PBEsol predicts that a neutral Fe vacancy in Mn2FeInN (P4/mmm) (30-atom cell, from the pure elements) (remark: doubtful: it relaxed to a cell whose proportions differ from the given one's by over 8%) has an energy of formation of 0.02 eV.
PBEsol gives a neutral Al interstitial in Ca2AgGa3Al4 (P-4m2) (30-atom host supercell) a near-Fermi-level density of states (DOS, window half-width ≈ 0.4 eV) of 0.286 states/eV per atom.
rev-vdW-DF2 predicts that CrS2 (P-3m1) has a mean atomic volume of 15.9 Å^3/atom.
SCAN predicts that IrRh2Al4 (Cmmm) (remark: doubtful: it includes the strain energy of another functional's geometry) has a ΔEf of -1.10 eV per atom.
r2SCAN+rVV10 predicts that Ni substituting for Pd in LaPd2F8 (C2/m) (1 in 6) (remark: doubtful: the cells may be in different spin or electronic states, so their differences needn't come from the stated change) has a near-Fermi-level density of states (DOS, window half-width ≈ 0.4 eV) of 0.201 states/eV per atom.
r2SCAN+SOC predicts that TaNbAs2Se2 (C2/c) (remark: doubtful: the cell and its end members may not have kept one structure) has an energy relative to the composition-weighted average of TaAsSe and NbAsSe in their Immm forms of -1.249 meV atom⁻¹.
mBEEF gives a neutral In vacancy (site 2 of 4) in In4Al3P6As (R3m) (42-atom cell) (remark: doubtful: the moment doesn't fit the electron count, so bands are partly filled on this k-mesh) a total spin moment ms of the cell of 1.786 μB and a largest on-site spin moment of 0.188 μB.
r2SCAN+rVV10 gives CuCoS2 (R-3m) a calculated band-gap energy of 0.51 eV.